* [W(OH)5(H2O)]⁻(aq), distorted octahedral, triplet: B3LYP-D4/C-PCM with no outer waters distance from the most positive H to its bonded O atom 0.972 Å, zero-point energy (ZPE) 231.5 kJ/mol, coordination number of tungsten 6
* Si(100) 2×1 with both atoms of every dimer bearing one Cl, etch step (*Ge)2SiCl2 + HCl(g) → (*Ge)SiCl3 + *GeH (HCl breaking the Si-Ge back bond; once the site has reacted with 1 Cl2; Ge in place of two of the site's Si neighbours), 1.18 nm² slab cell: transition-state theory on RPBE//r2SCAN+rVV10 (remark: r2SCAN+rVV10 missed its lab check on barriers; a lower path may exist; includes the strain of a crowded layer) log10 of the gas-surface reaction rate per open site in s⁻¹ at 1 Torr and 25 °C, gas phase as the initial state -36.4, log10 of the gas-surface reaction rate per open site in s⁻¹ at 1 Torr and 250 °C, gas phase as the initial state -19.7, log10 of the gas-surface reaction rate per open site in s⁻¹ at 1 Torr and 600 °C, gas phase as the initial state -10.7
* amorphous HfO2 surface bearing 6.7 OH groups per nm², MoOCl4 adsorbed, in-plane cell area 1.19 nm²: ωB97M-V//r2SCAN+rVV10 (remark: not checked against measurements; includes a rearrangement of the surface; one patch of a glass that a learned potential made) molecular adsorption energy (negative if bound) -2.19 eV
* unsupported (001) nanosheet comprising 6 cationic layers of orthorhombic Pca21-Hf0.5Zr0.5O2, spontaneous polarization along c, Hf and Zr on alternating atomic planes, 1 × 2 lateral cell, positive face gains and negative face loses 1 O²⁻ per 53 Å²: r2SCAN+rVV10 (remark: not checked against measurements; it may have no barrier to the lower form; only metastable) surface stress along the 5.04 Å cell edge (tensile positive) 0.21 N/m, surface stress component perpendicular to the 5.04 Å axis (positive in tension) 1.85 N/m, magnitude of the shear component of the surface stress along the 5.04 Å axis 0.47 N/m
* β-ZrF4(100) plus one ZrF4 formula unit, reaction Zr* + F* + Al(CH3)3(g) → Zr(CH3)* + AlF(CH3)2(g) at the added Zr atom (originally bonded to 6 F), 1.54 nm² slab cell: r2SCAN+rVV10 (remark: not checked against measurements) ΔE_rxn for the ligand-uptake step 0.24 eV
* Ir(111), with a quarter layer of O in fcc hollows (2×2), band of the antisymmetric Ir-O stretch of O bonded to three Ir (8 modes per cell), 1.0 nm² per periodic cell: r2SCAN+rVV10 mean bond length ⟨r⟩ of the stretching bonds 2.036 Å, interatomic force constant along the bond axis, from the Cartesian Hessian 9.2 eV/Å²
* B in place of one N atom 2.1 Å below the TiN(100) surface: RPBE on rescaled rev-vdW-DF2 geometries (remark: the same calculation in rev-vdW-DF2 missed its lab check on pure metals) substitution energy (B taken from gaseous BH3 minus 3/2 H2, N returned to gaseous NH3 minus 3/2 H2) 0.18 eV, segregation energy ΔE_seg referenced to a like site 4.3 Å beneath the surface (negative values favour this site) -0.13 eV
* initially unpassivated aluminum (100) surface with oxygen adsorbed to an areal density of 18.9 atoms/nm², 1.27 nm² slab cell: RPBE//r2SCAN+rVV10 (remark: a rebuilt layer, which a real surface needn't reach; r2SCAN+rVV10 missed its lab check on level shifts) E_vac − EF 3.39 eV, change in surface work function compared with the surface before modification -0.85 eV